First-principles data

crystal, space group, system, theory, remark, result, experiment
Y3In4, R-3, "neutral vacant Y site (Va(Y)), supercell of 28 atoms", DFT-LDA, -, DOS within ~0.4 eV of E_F 0.642 states/eV per atom, -
ilmenite-type lithium metaniobate, R-3, -, r²SCAN+rVV10, -, theoretical widest gap in the density of states around E_F 4.411 eV; theoretical ε(lowest unoccupied) − ε(highest occupied) 4.411 eV, "LiNbO3 (trigonal, R3c): band gap = 4.0 eV"
Sc5Co, C2/m, "(110) surface, 12.4 Å film", r²SCAN, -, surface energy σ 1.52 J/m², -
Sr2Pt4NiGe3, P-4m2, -, vdW-DF3-opt1, -, DOS within ~0.4 eV of E_F 0.705 states/eV per atom, -
Cr3Si-type Mo3Sn, -, "substitutional Ge impurity at the Mo site (Ge(Mo)), 1 of 24 replaced", r²SCAN+D3(BJ)-ATM, -, DOS within ~0.4 eV of E_F 0.565 states/eV per atom, -
Al3B2P5, R3m, "substitutional Pb impurity at the Al site (Pb(Al)) (site 2 of 3), 1 of 9 replaced", r²SCAN, -, substitution energy 3.50 eV, -
Ta3W4, I4/mmm, -, r²SCAN+SOC, -, DOS within ~0.4 eV of E_F 0.601 states/eV per atom, -
zircon (ZrSiO4), -, "substitutional Li impurity at the Zr site (Li(Zr)), 1 of 6 replaced", r²SCAN, -, total magnetic moment per cell 3 Bohr magnetons; largest on-site spin moment 0.299 Bohr magnetons, -
Pt2Pd5Al, Pbam, "neutral vacant Pt site (Va(Pt)), 32-atom host supercell, chemical potentials taken from the elemental phases", r²SCAN+SOC, doubtful: it includes the strain energy of another functional's geometry, energy of formation 1.34 eV, -
Ga3Al2NP4, Cm, -, r²SCAN+D3(BJ), -, "theoretical direct gap E_g,dir 1.222 eV", -
La10Sn4O3, I4/mmm, "neutral La vacancy (site 3 of 4), 34-atom cell", r²SCAN, -, DOS within ~0.4 eV of E_F 0.794 states/eV per atom, -
CuI2Br, P21/m, "(010) surface, 11.9 Å film", r²SCAN+D3(BJ)-ATM, -, surface energy σ 0.43 J/m², -